First-principles data

The ligand transfer F* + Hacac → acac* + HF, which hands acac to a top Ba atom (originally bonded to 7 F) on (111) BaF₂ surface (1.48 nm² surface cell) was studied in r²SCAN+rVV10, where its d_O-Ba (new bond, product) equals 3.01 Å.